Calculated properties

Task: estimate the r²SCAN+rVV10 result for HK2 in #164.
Answer: formation energy -0.1 eV per atom

Q: What does DFT (LDA) give for AgIBr in Cm?
A: The formation energy is -0.2 eV per atom.

Q: What does r²SCAN+rVV10 give for BiN2Th2 in #139?
A: The formation energy is -1.8 eV per atom.

Task: estimate the DFT (r2SCAN) result for RbNbMoO6 in P41.
Answer: formation energy -2.5 eV per atom

Task: estimate the DFT (r2SCAN) result for delta-NNb.
Answer: formation energy -1.1 eV per atom
In the lab, NNb (phase not stated) shows a formation enthalpy of -56.2 kcal/mol (298 K).

Task: estimate the r²SCAN+rVV10 result for Br4Ga2I3K in #1.
Answer: formation energy -1.0 eV per atom

Task: estimate the DFT (r2SCAN) result for CsBaIrH6 in P63mc.
Answer: formation energy -0.6 eV per atom

Q: What does r²SCAN+rVV10 give for Cl3MgTl in #221?
A: The formation energy is -1.8 eV per atom.

Task: estimate the DFT (r2SCAN) result for CdRhZn in #123.
Answer: formation energy -0.2 eV per atom

Task: estimate the r²SCAN+rVV10 result for Br2Ge4InSe in #164.
Answer: formation energy -0.4 eV per atom

Q: What does r²SCAN+rVV10 give for ordered Cs0.5K0.5Au in #187?
A: The formation energy is -0.3 eV per atom.

Task: estimate the DFT (r2SCAN) result for MnFeAs in P-62m.
Answer: formation energy -0.2 eV per atom